Simulation summary

| compound | system | method | remark | Ga 1s binding energy shift in the initial-state approximation, relative to the Ga mean in the pristine film [eV] | initial-state Ga 1s core-level shift (CLS) from the same atom's binding energy in the pristine structure [eV] |
|---|---|---|---|---|---|
| amorphous In-Ga-O with In:Ga = 1:2 | Ga atom (bonded to 4 O; 2.99 Å from the defect) at interstitial H (charge +1; as a hydroxyl; nearest metals Ga at 2.5 Å, In at 2.9 Å, In at 2.9 Å, Ga at 3.0 Å and Ga at 3.2 Å) | r²SCAN | not checked against measurements; a learned potential made the glass; the structure isn't a minimum in HSE06; without the cell's charged background, about 0.2 eV higher per unit of positive charge; with the core hole its sign may differ | -0.16 | -0.02 |